Simulation summary

| Crystal | Symmetry | Theory | Result |
|---|---|---|---|
| MnNi9Al2 | P4/mmm | r²SCAN | Vzz(Mn) 0.10 ×10²¹ V/m²; ηQ(Mn) 0.00; absolute value of eQV_zz/h at the manganese nucleus 0.766 MHz; frequency of the uppermost Mn NQR line 0.230 MHz; Vzz(Al) -0.05 ×10²¹ V/m²; ηQ(Al) 0.00 |
| Rh2In2Sn | P4/mbm | r²SCAN | volume 18.7 A^3/atom |